compound	symmetry	system	functional	remark	result
beta-MoGe2	I4/mmm	-3.6% uniaxial strain along [100], other dimensions held	HSE06	without LO-TO splitting	top optical phonon 286 cm⁻¹
BaPdSn2	R-3m, No. 166	-	r²SCAN	-	calculated band gap 0.0 eV
RbMgSbCl6	P312	-	r2SCAN-L	-	mean electron mass 1.53 electron masses
Zr4RhGe	I422, No. 97	-	PBEsol	without LO-TO splitting	top optical phonon 246 cm⁻¹